DFT results

Crystal & Space group & Case & measured & Theory & Remark & Static permittivity \\
\hline
Cd$_2$Zr$_3$O$_8$ & #12 & - & - & r2SCAN & - & 18.1 \\
ordered Mg$_{0.5}$Cd$_{0.5}$Te & #115 & - & - & PBEsol & - & 9.6 \\
Ag$_4$Au$_2$TaNbS$_8$ & #115 & - & - & PBEsol & - & 6.2 \\
Na$_2$LiAg$_3$C$_6$ & #155 & uniaxially strained by +0.75% along [11$\bar{2}$0] & - & PBEsol & - & 5.4 \\
ferroelectric LiNbO3 & R3c & -2% biaxial strain in the (0001) plane & unstrained LiNbO3 (R3c): static permittivity = 28 (single crystal, 298 K, component along modulating field) & r2SCAN & - & 31.7 \\
YInSc2Ga2N6 & Cm & - & - & PBEsol & - & 28.2 \\
GaAl$_2$BP$_4$ & #6 & - & - & r2SCAN & doubtful & 10.3 \\
FrKF$_2$ & #166 & - & - & r2SCAN & - & 7.9 \\